rhombohedral InGa₂Al₂N₅ (R3m)
functional: SevenNet-l3i5 (machine-learned potential)
elastic stiffness coefficient c44: 65.89 GPa
Hill-averaged Poisson ratio: 0.284
empirical Vickers hardness estimate: 12.31 GPa
vL (polycrystal): 7.222 km s⁻¹
transverse acoustic velocity vT in polycrystalline form: 3.964 km s⁻¹
ΘD (elastic): 572.9 K

monoclinic Rb₂HfCl₂I₄ (C2/m)
functional: DFT (r2SCAN)
average electronic part of the relative permittivity: 3.519
polarization-averaged long-wavelength refractive index: 1.876

tetragonal Ti₈CuAgZn₂ (I4/mmm)
functional: PET-OMat-S (machine-learned potential)
transverse acoustic velocity vT in polycrystalline form: 2.849 km s⁻¹
ΘD (elastic): 373.4 K

SnGe (R-3m), +2% biaxial strain in the (0001) plane, other dimensions held
functional: hybrid DFT (HSE06)
calculated E_gap: 0.00 eV